PBE gives the (010) surface of TaNb2CN2 [Imm2] (4.4 Å film) an E_vac − EF of 2.89 eV.
PBEsol gives the (110) surface of OsRuB4 [Pmm2] (4.9 Å film) an E_vac − EF of 5.42 eV.
r2SCAN gives the Zr2AlN MAX phase(10-10) surface (film 5.6 angstroms in thickness) an E_vac − EF of 4.13 eV.
rSCAN gives the (001) surface of VCr2O6 [P42/mnm] (17.1 Å film) an E_vac − EF of 4.75 eV.
PBEsol predicts that the tetragonal RuPd2NiGe2(001) surface [P-4m2] (film 6.4 angstroms in thickness) has an E_vac − EF of 4.79 eV.
PBEsol gives the (111) surface of Pt3Hg [Pm-3m] (6.9 Å film) an E_vac − EF of 5.27 eV.
LDA predicts that the B27 TiSi(001) surface (film 5.0 angstroms in thickness) has an E_vac − EF of 4.48 eV.
PBE predicts that the (11-20) surface of Nb2MoCN2 [P-6m2] (4.4 Å film) has an E_vac − EF of 3.94 eV.
revPBE predicts that a (001)-cut slab of Li2AgSn2 (thickness ≈ 10 Å, indices referred to the ordered cell, Cd substituted for the outermost Li) has an E_vac − EF of 4.18 eV.
r²SCAN+rVV10 gives the (110) surface of η-AuSn4 [Ccce] (11.5 Å film) an E_vac − EF of 4.28 eV.
LDA predicts that a nanosheet of orthorhombic NbWTe4 [Pmn2_1] (2 monolayers) has an E_vac − EF of 4.99 eV.
PBE gives the trigonal LaAl2Pb2(10-11) surface [P-3m1] (film 7.3 angstroms in thickness) an E_vac − EF of 3.93 eV.